L12 Ni3Ge (2 GPa) was studied in DFT (PBE), where its mean magnitude of the group velocity on the Fermi surface equals 1.637 10⁵ m/s.
Within DFT (PBE), AgSn3 in Pm-3m (+1.5% shear strain between [001] and [110]) is found to have a mean magnitude of the group velocity on the Fermi surface of 8.200 10⁵ m/s and a shear component of the stress tensor of 0.237 GPa.